Calculated properties

Crystal; Symmetry; Theory; Average electron effective mass [m_e]
strontium magnesium sulfide SrMg2S3; P-3m1; optB88-vdW; 0.47